{"compound": "Cu2BeSiS4", "space_group": "I-42m", "system": "Al incorporated on the Be sublattice (Al_Be)", "method": "r2SCAN with HSE06 band edges", "unpaired electrons (charge +1)": 0.00, "unpaired electrons (charge 0)": 1, "unpaired electrons (charge -1)": 0.00}
{"compound": "3R-MoS2", "space_group": "R3m", "system": "interstitial Mo", "method": "r2SCAN+rVV10 with HSE06 band edges", "remark": "further charges may be stable", "unpaired electrons (charge +2)": 0.00, "unpaired electrons (charge +1)": 1, "unpaired electrons (charge 0)": 0.00}
{"compound": "MgCd4S5", "space_group": "I-4", "system": "Cd vacancy", "method": "r2SCAN+rVV10 with HSE06 band edges", "remark": "further charges may be stable", "unpaired electrons (charge +2)": 0.00, "unpaired electrons (charge 0)": 0.00, "unpaired electrons (charge -1)": 1, "unpaired electrons (charge -2)": 0.00}
{"compound": "CuInSeS", "space_group": "Cc", "system": "Cu on In's site", "method": "r2SCAN with HSE06 band edges", "unpaired electrons (charge -1)": 1, "unpaired electrons (charge -2)": 0.00}
{"compound": "Be2GeSiAs4", "space_group": "I-4", "system": "O on As's site", "method": "r2SCAN with HSE06 band edges", "unpaired electrons (charge +1)": 0.00, "unpaired electrons (charge 0)": 1, "unpaired electrons (charge -1)": 0.00}
{"compound": "BaAl4S7", "space_group": "Pmn21", "system": "interstitial Ba", "method": "r2SCAN with HSE06 band edges", "remark": "further charges may be stable", "unpaired electrons (charge +2)": 0.00, "unpaired electrons (charge +1)": 1}
{"compound": "KNb3O8", "space_group": "Cmcm", "system": "interstitial K", "method": "r2SCAN with HSE06 band edges", "remark": "further charges may be stable", "unpaired electrons (charge +1)": 0.00, "unpaired electrons (charge 0)": 1}
{"compound": "SrZrO3 (strontium zirconium oxide)", "space_group": "Pnma", "system": "N incorporated on the O sublattice (N_O), 8d site (0.21, 0.54, 0.71)", "method": "r2SCAN with HSE06 band edges", "remark": "further charges may be stable", "unpaired electrons (charge +2)": 1, "unpaired electrons (charge 0)": 1, "unpaired electrons (charge -1)": 0.00}
{"compound": "wolframite-type indium orthoniobate", "system": "F incorporated on the O sublattice (F_O), 4g site at (0.24, 0.12, 0.6)", "method": "r2SCAN with HSE06 band edges", "remark": "further charges may be stable", "unpaired electrons (charge +1)": 0.00, "unpaired electrons (charge 0)": 1}
{"compound": "Y3ScO6", "space_group": "Ia-3", "system": "N incorporated on the O sublattice (N_O)", "method": "r2SCAN with HSE06 band edges", "remark": "further charges may be stable", "unpaired electrons (charge +3)": 2, "unpaired electrons (charge +2)": 1, "unpaired electrons (charge 0)": 1, "unpaired electrons (charge -1)": 0.00}
{"compound": "AgPO3", "space_group": "P21/c", "system": "Eu on Ag's site", "method": "r2SCAN with HSE06 band edges", "remark": "further charges may be stable", "unpaired electrons (charge +2)": 6, "unpaired electrons (charge +1)": 7, "unpaired electrons (charge 0)": 8}
{"compound": "double perovskite Ba2ScSbO6", "system": "Si incorporated on the Sb sublattice (Si_Sb)", "method": "r2SCAN with HSE06 band edges", "remark": "further charges may be stable", "unpaired electrons (charge 0)": 1, "unpaired electrons (charge -1)": 0.00}
{"compound": "LiCa7Ge3H3", "space_group": "Pnma", "system": "H vacancy defect (Vac_H), Wyck. 4c, x/a = 0.25, y/b = 0.25, z/c = 0.04", "method": "r2SCAN with HSE06 band edges", "unpaired electrons (charge +1)": 0.00, "unpaired electrons (charge 0)": 1, "unpaired electrons (charge -1)": 0.00}
{"compound": "Rb2Se2", "space_group": "P-62m", "system": "As on Se's site, site 4h at 1/3 2/3 0.2", "method": "r2SCAN+rVV10 with HSE06 band edges", "unpaired electrons (charge +1)": 2, "unpaired electrons (charge 0)": 1, "unpaired electrons (charge -1)": 0.00}
{"compound": "chalcopyrite AgAlS2", "space_group": "I-42d", "system": "interstitial Al", "method": "r2SCAN with HSE06 band edges", "unpaired electrons (charge +3)": 0.00, "unpaired electrons (charge +2)": 1, "unpaired electrons (charge +1)": 0.00, "unpaired electrons (charge 0)": 1, "unpaired electrons (charge -1)": 0.00}
{"compound": "Ta2PdS6", "space_group": "C2/m", "system": "Mo incorporated on the Ta sublattice (Mo_Ta)", "method": "r2SCAN+rVV10 with HSE06 band edges", "unpaired electrons (charge +1)": 0.00, "unpaired electrons (charge 0)": 1}